Calculated properties

With PET-OMat-S (machine-learned potential), we obtain for rhombohedral LiSbTe2 in R3m a lowest optical phonon frequency at Γ (imaginary shown as negative) of 42.80 cm-1.
With GFN1-xTB (tight binding), we obtain for orthorhombic ordered Ge0.1Si0.9 in Imm2 a lowest optical phonon frequency at Γ (imaginary shown as negative) of 85.85 cm-1.
Calculations on 2H delafossite GaCuO2 with PBE yield a lowest optical phonon frequency at Γ (imaginary shown as negative) of 50.77 cm-1, a mean clamped-ion dielectric constant of 5.797 and a long-wavelength refractive index n_∞ averaged over polarisation directions of 2.408.
Calculations on tetragonal Al2CuIr in P4/mmm with PBE yield a lowest optical phonon frequency at Γ (imaginary shown as negative) of 113.5 cm-1.
With SevenNet-l3i5 (machine-learned potential), we obtain for tetragonal GaYN2 in P-4m2 (on the lattice of ScGaN2) a lowest optical phonon frequency at Γ (imaginary shown as negative) of 145.6 cm-1.
Calculations on a nanosheet of MoSeTe (-3% uniaxial strain along a shortest lattice vector) with PET-OMAD-S (machine-learned potential) yield a lowest optical phonon frequency at Γ (imaginary shown as negative) of 134.5 cm-1.
With SevenNet-0 (machine-learned potential), we obtain for orthorhombic TaTi in Cmmm (+1% biaxial strain in the (001) plane) a lowest optical phonon frequency at Γ (imaginary shown as negative) of 58.94 cm-1.
With PBE, we obtain for Heusler InCu2Lu in Fm-3m (at 10 GPa) a lowest optical phonon frequency at Γ (imaginary shown as negative) of 138.5 cm-1.
With PBE+D3(BJ), we obtain for hexagonal ordered In0.5Ga0.5Se0.5Te0.5 in P-6m2 (at 2 GPa) a lowest optical phonon frequency at Γ (imaginary shown as negative) of 25.13 cm-1.
With PET-MAD-S 1.6 (machine-learned potential), we obtain for rhombohedral PbHgSSe in R3m a lowest optical phonon frequency at Γ (imaginary shown as negative) of 51.91 cm-1.
Calculations on SiGeO4 in Cmmm (+1.5% uniaxial strain along [001]) with PBE yield a lowest optical phonon frequency at Γ (imaginary shown as negative) of 189.7 cm-1 and a mean clamped-ion dielectric constant of 3.993.
Calculations on WRu in P-6m2 with vdW-DF-C09 yield a lowest optical phonon frequency at Γ (imaginary shown as negative) of 119.3 cm-1.
Calculations on tetragonal ordered Cd0.2Hg0.8Te in I-4m2 with PBE yield a lowest optical phonon frequency at Γ (imaginary shown as negative) of 19.38 cm-1.
With PBEsol, we obtain for Li2MnCoP2 in P-4m2 (+1% biaxial strain in the (001) plane) a lowest optical phonon frequency at Γ (imaginary shown as negative) of 234.6 cm-1.
Calculations on Cr3Ge2 in P-6m2 with PET-OMat-S (machine-learned potential) yield a lowest optical phonon frequency at Γ (imaginary shown as negative) of 109.2 cm-1.
Calculations on cubic Sn5C3 in P-43m with PET-OMat-S (machine-learned potential) yield a lowest optical phonon frequency at Γ (imaginary shown as negative) of 69.07 cm-1.
With PBE, we obtain for orthorhombic Sn2CGe in Pmm2 a lowest optical phonon frequency at Γ (imaginary shown as negative) of 54.79 cm-1.
Calculations on tetragonal Bi2O2Se in I4/mmm (-1.6% uniaxial strain along [001]) with PBEsol yield a lowest optical phonon frequency at Γ (imaginary shown as negative) of 56.40 cm-1.
With PET-MAD-S 1.6 (machine-learned potential), we obtain for orthorhombic WPbK2F12 in Cmmm a lowest optical phonon frequency at Γ (imaginary shown as negative) of -50.53 cm-1.
Calculations on hexagonal Ga2CaP2 in P63/mmc with WC yield a lowest optical phonon frequency at Γ (imaginary shown as negative) of 55.30 cm-1.
Calculations on tetragonal PNbS4 in I-4 (+2% biaxial strain in the (001) plane, other dimensions held) with r²SCAN yield a lowest optical phonon frequency at Γ (imaginary shown as negative) of 106.8 cm-1.
Calculations on rhombohedral ordered In0.4Ga0.2Al0.4Sb in R3m with PBE yield a lowest optical phonon frequency at Γ (imaginary shown as negative) of 26.97 cm-1.
With PET-OMat-S (machine-learned potential), we obtain for tetragonal Ni2YP2C in I4/mmm a lowest optical phonon frequency at Γ (imaginary shown as negative) of -78.57 cm-1.
With MACE-MPA-0 (machine-learned potential), we obtain for Mg2SnSiAs4 in C2 a lowest optical phonon frequency at Γ (imaginary shown as negative) of 49.52 cm-1.
With PBE, we obtain for monoclinic HgCd2BeS4 in Pm a lowest optical phonon frequency at Γ (imaginary shown as negative) of 29.84 cm-1.
With EAM (force field), we obtain for cubic PtCoMoTi in F-43m (remark: not the ground state) a lowest optical phonon frequency at Γ (imaginary shown as negative) of 150.8 cm-1.
Calculations on monoclinic SnPbSTe in C2/m with PET-MAD-S 1.6 (machine-learned potential) yield a lowest optical phonon frequency at Γ (imaginary shown as negative) of -31.68 cm-1.
Calculations on rock-salt AgCl in Fm-3m (+1.6% biaxial strain in the (111) plane) with PBEsol yield a lowest optical phonon frequency at Γ (imaginary shown as negative) of 104.9 cm-1.
With r²SCAN, we obtain for antifluorite PbMg2 a lowest optical phonon frequency at Γ (imaginary shown as negative) of 176.4 cm-1.
Calculations on cubic LiNaSiH6 in F-43m with PET-OMAD-S (machine-learned potential) yield a lowest optical phonon frequency at Γ (imaginary shown as negative) of -146.1 cm-1.
With PET-MAD-S 1.6 (machine-learned potential), we obtain for half-Heusler CuMgSb (+1.5% biaxial strain in the (001) plane) a lowest optical phonon frequency at Γ (imaginary shown as negative) of 155.3 cm-1.
With r²SCAN, we obtain for trigonal ordered Cd0.75Zn0.25Se0.5Te0.5 in P3m1 (-4.5% uniaxial strain along [0001]) a lowest optical phonon frequency at Γ (imaginary shown as negative) of 20.43 cm-1.